PET-MAD-S 1.6 (machine-learned potential) gives ordered In0.5Al0.5P0.5Sb0.5 (space group Pmm2) (P = 2 GPa) a mean lattice thermal conductivity at 300 K of 19.07 W/(m K) and a mean lattice thermal conductivity at 300 K with a single isotope of each element of 19.22 W/(m K).

AFQMC predicts that fluorite calcium fluoride has a bulk modulus of 87 GPa. Experiment gives it a bulk modulus of 84.1 GPa (single crystal, 298 K, from single-crystal elastic constants).

hybrid DFT (HSE06) gives Pd8CuCo (space group Cmmm) (P = 9 GPa) a computed band gap of 0.00 eV.

hybrid DFT (HSE06) gives VPd3Au2 (space group Cmmm) (remark: not the ground state) a magnetic moment of 0.46 μB/atom.